Simulation summary

r2SCAN meta-GGA predicts that orthorhombic Mn3 Na1 O6 in Cmcm has a theoretical density of 3.86 g/cc and a cohesive energy (E_coh) of 4.83 eV per atom.
DFT (PBE) predicts that monoclinic Cl5 Mo1 in C2/m has a total magnetic moment per atom of 0.17 μB/atom.
an optimally tuned hybrid (PBE-based) gives tetragonal Ag1 K1 Se1 in P4/nmm a tuned amount of Fock exchange in the short range of 31.5 % and a spread of the WF selected for tuning of 2.56 Å².
r2SCAN linear response, Monte Carlo predicts that orthorhombic O2 V1 in Pca2₁ (transition: Curie) has a TC from linear-response Jij of 402 K.